{"formula": "Rb2UZrO6", "sg": "Fm-3m", "xc": "LDA", "E_f [eV per atom]": -3.15}
{"formula": "Ti2B2N", "sg": "R-3m", "xc": "r²SCAN", "mass density [g/cm^3]": 4.88, "atomization energy per atom [eV per atom]": 6.68, "DOS at EF [per eV per atom]": 0.335}
{"formula": "SrGa2Ge2O8", "sg": "P21/c", "xc": "DD-r2SCANH with spin-orbit coupling", "minimum direct energy gap less the fundamental gap with the dielectric-dependent hybrid DD-r²SCANH [eV]": 0.00}
{"formula": "LuGa2", "sg": "P6/mmm", "xc": "r²SCAN", "E_f [eV per atom]": -0.64}